crystal & system & functional & remark & E(O moved into electrode) − E(O on its original site) [eV] \\
\hline
ferroelectric Pca2_1 Hf$_{0.5}$Zr$_{0.5}$O$_2$(001) film sandwiched between Hf(0001) electrodes under short-circuit conditions & 8 cation planes thick, ordered alloy, hcp Hf strained to fit the film, abrupt single-domain model, polarization counted from cubic fluorite, polarized from bottom to top, with one O moved from the film's outermost layer into the electrode at the top interface, one per 79 Å², neutral cell & spin-polarized r2SCAN+rVV10 on geometries relaxed without spin & the same calculation in r2SCAN+rVV10 missed its lab check; the electrode is strained by up to 5.1% & -0.48 \\
ferroelectric Pca2_1 ZrO$_2$(001) film sandwiched between W(110) electrodes under short-circuit conditions & 8 cation planes thick, bcc W strained to fit the film, abrupt single-domain model, polarization counted from cubic fluorite, polarized from bottom to top, with one O moved from the film's outermost layer into the electrode at the top interface, one per 80 Å², neutral cell & PBEsol with a finer k-mesh on r2SCAN+rVV10 geometries & the same calculation in r2SCAN+rVV10 missed its lab check & 3.01 \\
(001)-oriented polar orthorhombic Hf$_{0.5}$Zr$_{0.5}$O$_2$ (space group Pca2_1) between short-circuited titanium-terminated TiB$_2$(0001) electrodes & 8 cation planes thick, ordered alloy, AlB2-type TiB2 strained to fit the film, abrupt single-domain model, polarization counted from cubic fluorite, polarized from bottom to top, with one O moved from the film's outermost layer into the electrode at the bottom interface, one per 79 Å², neutral cell & LDA on r2SCAN+rVV10 geometries & the same calculation in r2SCAN+rVV10 missed its lab check; includes a change in the film far from the defect & 7.09 \\
a shorted capacitor of polar (Pca21) Hf0.5Zr0.5O2 (001) between Ta(110) electrodes & 8 cation planes thick, ordered alloy, bcc Ta strained to fit the film, abrupt single-domain model, polarization counted from cubic fluorite, polarized from bottom to top, with one O moved from the film's outermost layer into the electrode at the top interface, one per 79 Å², neutral cell & r2SCAN+rVV10 & this method missed its lab check & 1.08 \\